Simulation summary

According to PET-OMat-S (machine-learned potential), Na2PtGeO4 (P-3m1) has a lowest optical phonon at the zone centre (negative if imaginary) of -97.68 cm⁻¹.